According to r²SCAN, Ba3Ir2O9 (P6_3/mmc) has a spin-spiral stabilization energy relative to the most stable collinear configuration of 1.0 meV per magnetic atom, a magnitude of the spin-spiral wave vector q of 414 ° per nm, a spin-spiral period of 9 Å and a deviation from collinearity of the nearest mutually rotated spins in the spin spiral of 60 °.
At the r²SCAN+U level, molybdenum trifluoride (R-3c) shows a spin-spiral stabilization energy relative to the most stable collinear configuration of 0.0 meV per magnetic atom, a fractional lowering of the spin-twist energy by competing exchange of 0.00 %, a deviation from collinearity of the nearest mutually rotated spins in the spin spiral of 0.00 ° and a magnitude of the spin-spiral wave vector q of 0 ° per nm.
At the r²SCAN+U level, Mg4CdZnNiO7 (R3m) shows a spin-spiral stabilization energy relative to the most stable collinear configuration of 0.9 meV per magnetic atom, a magnitude of the spin-spiral wave vector q of 281 ° per nm, a spin-spiral period of 13 Å and a deviation from collinearity of the nearest mutually rotated spins in the spin spiral of 85 °.
According to r²SCAN+U, CoO (P42/mnm) has a spin-spiral stabilization energy relative to the most stable collinear configuration of 0.0 meV per magnetic atom, a magnitude of the spin-spiral wave vector q of 0 ° per nm, a deviation from collinearity of the nearest mutually rotated spins in the spin spiral of 0.00 ° and a fractional lowering of the spin-twist energy by competing exchange of 5 %.
At the r²SCAN+U level, Mn3WO6 (R-3) shows a spin-spiral stabilization energy relative to the most stable collinear configuration of 0.8 meV per magnetic atom, a magnitude of the spin-spiral wave vector q of 161 ° per nm, a spin-spiral period of 22 Å and a deviation from collinearity of the nearest mutually rotated spins in the spin spiral of 85 °.
At the r²SCAN level, MnIr3 (Pm-3m) shows a spin-spiral stabilization energy relative to the most stable collinear configuration of 0.0 meV per magnetic atom, a magnitude of the spin-spiral wave vector q of 0 ° per nm, a deviation from collinearity of the nearest mutually rotated spins in the spin spiral of 0.00 ° and a fractional lowering of the spin-twist energy by competing exchange of 85 %.
According to r²SCAN, Mn2Pd (Cmcm) has a spin-spiral stabilization energy relative to the most stable collinear configuration of 0.0 meV per magnetic atom, a magnitude of the spin-spiral wave vector q of 0 ° per nm, a deviation from collinearity of the nearest mutually rotated spins in the spin spiral of 0.00 ° and a fractional lowering of the spin-twist energy by competing exchange of 15 %.
At the r²SCAN+U level, Gd3CuO6 (P-1) shows a spin-spiral stabilization energy relative to the most stable collinear configuration of 0.0 meV per magnetic atom, a deviation from collinearity of the nearest mutually rotated spins in the spin spiral of 0.00 ° and a magnitude of the spin-spiral wave vector q of 0 ° per nm.
At the r²SCAN level, spinel CoCr2O4 (Fd-3m) shows a spin-spiral stabilization energy relative to the most stable collinear configuration of 0.0 meV per magnetic atom, a magnitude of the spin-spiral wave vector q of 0 ° per nm, a deviation from collinearity of the nearest mutually rotated spins in the spin spiral of 0.00 ° and a fractional lowering of the spin-twist energy by competing exchange of 40 %.
At the r²SCAN+U level, CsRbTl2Fe2Cr2V2O10(PO4)2 (P2_1/m) shows a spin-spiral stabilization energy relative to the most stable collinear configuration of 0.8 meV per magnetic atom and a deviation from collinearity of the nearest mutually rotated spins in the spin spiral of 86 °.
According to r²SCAN+U, LuVO3 perovskite has a spin-spiral stabilization energy relative to the most stable collinear configuration of 0.0 meV per magnetic atom, a magnitude of the spin-spiral wave vector q of 0 ° per nm, a deviation from collinearity of the nearest mutually rotated spins in the spin spiral of 0.00 ° and a fractional lowering of the spin-twist energy by competing exchange of 5 %.
At the r²SCAN level, CoNi7 (Fm-3m) shows a spin-spiral stabilization energy relative to the most stable collinear configuration of 0.0 meV per magnetic atom, a fractional lowering of the spin-twist energy by competing exchange of 5 %, a deviation from collinearity of the nearest mutually rotated spins in the spin spiral of 0.00 ° and a magnitude of the spin-spiral wave vector q of 0 ° per nm.